Computed values

Calculations on a complex of Ga replacing Si and C replacing O in alpha-quartz silicon dioxide (charge -1, spin 1, about C1 symmetry, nucleus: O with 2 Si at 1.60 to 1.63 Å, 2.79 Å from the atom with the most spin) with r²SCAN on HSE06 geometries yield a ¹⁷O nuclear quadrupole coupling e²Qq/h of -4.61 MHz and a spin density integrated over the atom's Voronoi cell of 0.029 electrons.